Calculated properties

rev-vdW-DF2//r2SCAN+rVV10 run on initially bare GaAs(110), after adsorbing 11.8 Br per nm², removal of one surface atom as GaBr3(g), 1.35 nm² cell (remark: not checked against measurements; a rebuilt layer, which a real surface needn't reach; an upper bound) finished: removal energy of the most easily removed site found, with surface species providing any ligands = 0.90 eV
RPBE on rescaled rev-vdW-DF2 geometries run on subsurface interstitial S under the Si-terminated MnP-type RhSi(011) surface, axes b < a < c, 1.3 S atoms/nm², most stable site up to 2.15 Å deep (remark: the same calculation in rev-vdW-DF2 missed its lab check on pure metals; metastable, as a structure with a displaced host atom lies over 1 eV lower) finished: reaction energy for H2S(g) → S(absorbed) + H2(g) (negative if exothermic) = 3.18 eV, energy with respect to surface-adsorbed S = 3.69 eV
r2SCAN+rVV10 run on 4-atom Re cluster on the bare MgO(100) surface, lowest-energy structure found, unreacted with the surface (remark: this method missed its lab check; the program warned about an electronic state) finished: energy to remove one atom from the cluster as an isolated adatom = 4.91 eV
r2SCAN meta-GGA run on amorphous In-Ga-Zn oxide (In:Ga:Zn = 1:2:1), O atom (bonded to 2 Ga and 2 Zn at 1.84 to 2.09 Å), defect-free, quenched sample 5 (remark: such values missed their lab check; a learned potential made the glass) finished: ¹⁷O C_Q = -2.61 MHz, η (EFG) = 0.56
r2SCAN+rVV10 run on hydroxylated anatase TiO2(001), with 4.7 terminal OH per nm², C atom (bonded to H, O and C, and to O of the surface) of intact adsorbed butanal, coverage 0.78 per nm² (remark: the real surface's full reconstruction is left out; at best metastable, as a reacted form is lower; a bond of the surface opens) finished: C-H bond distance = 1.10 Å, C-O bond distance = 1.38 Å, internuclear distance of the carbon-carbon bond = 1.51 Å, bond length between adsorbate C and surface O = 1.46 Å, height above the topmost non-hydrogen atom of the adsorbate-free surface = 0.6 Å
r2SCAN on HSE06 geometries run on zircon (ZrSiO4), complex of a substitutional N impurity at the O site and a substitutional N impurity at the O site (N_O–N_O), charge +1, spin 1/2, about C1 symmetry, nucleus: N with 1 N at 1.36 Å, 1 Si at 1.78 Å and 1 Zr at 2.16 Å, part of the defect and with the most spin (remark: a lower, rearranged state exists; in a test radical the isotropic part was over 25% off the all-electron value) finished: a_iso(¹⁴N) = 44.0 MHz, ¹⁴N anisotropic hyperfine constant b (A∥ = a + 2b) = 30.7 MHz
LAK on r2SCAN geometries run on In-Ga-Zn oxide (amorphous, 1:3:2 metal atomic ratio), metal with a share of the trapped electrons at an O vacancy (charge 0) (remark: such values missed their lab check; a learned potential made the glass; some sites include a lasting rearrangement of the glass) finished: ⁶⁷Zn QCC magnitude (C_Q), avg. of 7 sites where the metal is Zn = 22.2 MHz, lower end of the range of ⁶⁷Zn C_Q magnitudes across 7 sites occupied by zinc = 13.3 MHz, greatest magnitude of C_Q = e²qQ/h for ⁶⁷Zn among 7 sites where the species is Zn = 37.2 MHz, 1σ spread in the magnitude of C_Q(⁶⁷Zn) across 7 Zn sites = 7.9 MHz, mean absolute ⁷¹Ga quadrupolar coupling constant C_Q over 35 sites where that atom is Ga = 19.5 MHz, smallest absolute ⁷¹Ga NQCC (C_Q) across 35 sites where that atom is Ga = 5.7 MHz
optB86b-vdW run on 4-layer GaSe with AbbA BccB CbbC BccB stacking, stacking sequence read from the bottom up, capital letters denote anions (remark: not checked against measurements) finished: fixed lattice constant (a = a_monolayer) = 3.773 Å, ΔV (top vacuum − bottom vacuum) = -23.9 mV, vertical 2D polarization (up is positive) = -0.212 pC/m
HSE06 ΔSCF on r2SCAN geometries run on a-Ga-Zn-O (cation ratio Ga:Zn = 1:5), Zn atom (neighbours O at 1.92, 1.97 and 2.07 Å; H at 1.61 Å; nearest metal Zn at 2.76 Å; 1.61 Å from the defect) at interstitial H (charge -1; as H on metal; nearest metals Zn at 1.6 Å, Zn at 1.7 Å, Zn at 2.7 Å, Zn at 2.9 Å and Zn at 3.0 Å) (remark: not checked against measurements; a learned potential made the glass; usually not the lowest form at this charge; includes a lasting rearrangement of the glass; without the cell's charged background, about 0.2 eV higher per unit of positive charge) finished: Zn 2p XPS binding energy shift vs. the mean over Zn atoms in the defect-free film = 0.38 eV
optB88-vdW//rev-vdW-DF2 run on reaction ScCl3(g) + 7/2 Si2Cl6(g) → ScSi(s) + 6 SiCl4(g) (remark: this method missed its lab check, putting depositions too far uphill) finished: ΔEel for the reaction = 0.35 eV, ΔG_rxn (200 °C, each gas at 1 bar) = -0.17 eV, ΔG_rxn (300 °C, each gas at 1 bar) = -0.26 eV, ΔG_rxn (400 °C, each gas at 1 bar) = -0.33 eV
DD-r2SCAN run on indium gallium zinc oxide (InGaZnO4) in P2/m, complex of a substitutional N impurity at the O site and a substitutional Li impurity at the Zn site (N_O–Li_Zn), cation-ordered structure, O site coordinated by 2 Ga + 2 Zn, average distance 1.99 Å, total magnetic moment 1 μB for q = +3 and 2 μB for q = +2, metastable configuration for q = +2 (remark: one charge is never the lowest (negative U); from an extrapolated curve; such values missed their lab check) finished: relaxation energy in charge state +2, from the equilibrium geometry of charge state +3 = 1.37 eV, HR factor, q = +2, starting at the q = +3 geometry = 45
r2SCAN+rVV10 run on amorphous silicon nitride with excess silicon and 13 at.% incorporated H (SiN:H, simulated as Si52N56H16), reaction Si-H + HCl → Si-Cl + H2 of one molecule with one Si-H bond, at one 1.48 Å bond picked for a low transition state, with the attacked Si bonded to 1 H and 3 N, and the leaving H to 1 Si, before the molecule comes (remark: the glass is a bond-switching model) finished: Bader charge on Si at the site of attack = 2.98 e, Bader charge on the leaving H atom = -0.67 e